Calculations on a vacancy of N next to interstitial H in BN in F-43m (charge +1, spin 1/2, about C3v symmetry, nucleus: B with 1 H at 1.22 Å and 3 N at 1.54 Å, 1.22 Å from the atom with the most spin) with PBEsol on HSE06 geometries yield an isotropic hyperfine parameter a for ¹¹B of 123 MHz, a dipolar hyperfine coupling T of ¹¹B (A∥ = a_iso + 2T) of 18.1 MHz, a boron-11 quadrupole coupling constant (QCC) of -0.62 MHz and a Voronoi spin population of the atom of 0.125 electrons.